One impact of a neutral 15 eV Ar atom on adsorbate-free Si<sub>0.5</sub>Ge<sub>0.5</sub>(100) with p(2×2) dimer buckling (incident along the normal, aimed at a point 0.1 Å from the highest atom, which is Ge, on a line that passes 0.09 Å from Ge at the top and 1.84 Å from Ge 1.7 Å below the top, slab at 0 K) was studied in r2SCAN molecular dynamics (remark: the slab is thin for this impact; one trajectory, not a mean), where its maximum depth d<sub>max</sub> of Ar below the topmost host atom (negative above it) equals -1.39 Å.

Within r2SCAN molecular dynamics, one impact of a neutral 25 eV Ar atom on initially bare TiN(100), after 11.2 exchanges per nm² of N for 2 O (incident along the normal, aimed at a point 0.1 Å from the highest Ti atom, on a line that passes 0.10 Å from Ti at the top and 1.69 Å from O 0.4 Å above the top, slab at 0 K) (remark: one trajectory, not a mean) is found to have a maximum depth d<sub>max</sub> of Ar below the topmost host atom (negative above it) of -1.33 Å, a closest-approach distance r<sub>min</sub> of the projectile to any oxygen atom of 2.09 Å, a closest-approach distance r<sub>min</sub> of the projectile to any titanium atom of 1.53 Å, a highest single-atom titanium recoil energy in the target of 12.34 eV, a highest single-atom nitrogen recoil energy in the target of 1.07 eV and a highest single-atom oxygen recoil energy in the target of 3.69 eV.

Within r2SCAN molecular dynamics, one impact of a neutral 25 eV Ar atom on hydroxylated m-HfO<sub>2</sub> (-111) bearing 2.3 on-top and 2.3 bridge-bonded OH/nm², after replacement of OH by F at 4.6/nm² (incident along the surface normal, aim point 0.1 Å from the topmost Hf, trajectory 1.88 Å from F (0.6 Å above the top) and 0.10 Å from Hf (0.4 Å below the top), T = 0 K) (remark: one trajectory, not a mean) is found to have a maximum depth d<sub>max</sub> of Ar below the topmost host atom (negative above it) of -1.12 Å, a closest-approach distance r<sub>min</sub> of the projectile to any fluorine atom of 2.09 Å, a closest-approach distance r<sub>min</sub> of the projectile to any hafnium atom of 1.56 Å and a closest-approach distance r<sub>min</sub> of the projectile to any oxygen atom of 2.42 Å.

One impact of a neutral 25 eV Ar atom on clean (0001) surface of ruthenium (at normal incidence, lateral offsets 0.77 Å from Ru at the top and 1.30 Å from Ru 2.0 Å down from the top, surface at 0 K) was studied in r2SCAN molecular dynamics (remark: one trajectory, not a mean), where its maximum depth d<sub>max</sub> of Ar below the topmost host atom (negative above it) equals -1.09 Å, its closest-approach distance r<sub>min</sub> of the projectile to any ruthenium atom equals 1.54 Å and its highest single-atom ruthenium recoil energy in the target equals 9.31 eV.